KPd5Sb3(021) slab in Cmcm, no. 63
functional: r2SCAN meta-GGA
vacuum work function: 3.74 eV

YRhO3 in Pnma, no. 62
functional: r2SCAN meta-GGA
heat of formation: -2.44 eV per atom

RhPd23Sb12Te12 in R3, no. 146
functional: r2SCAN meta-GGA
theoretical VBM–CBM gap: 0.00 eV

Ca4Ni3C4N in C2/m, no. 12
functional: r2SCAN meta-GGA
elastic shear modulus: 37 GPa
elastic modulus (E): 98 GPa

cobalt tellurite(001) slab in Pnma, no. 62
functional: RPBE
E_ad of H using RPBE: 0.54 eV
E_ad of Cl using RPBE: 0.06 eV
ΔE_H* − ΔE_Cl* (RPBE): 0.48 eV

Ca3Bi2Se6 in R-3m, (0001) surface
functional: r2SCAN+rVV10
ionization potential (IP): 6.34 eV

Na3SnTaSi3O12 in Cc, no. 9
functional: r2SCAN+rVV10
magnetization M: 0.00 μB/atom

Zr2MoSi2 in P4/mbm
functional: r2SCAN meta-GGA
specific surface energy of the easiest face in its most favourable termination: 2.11 J m-2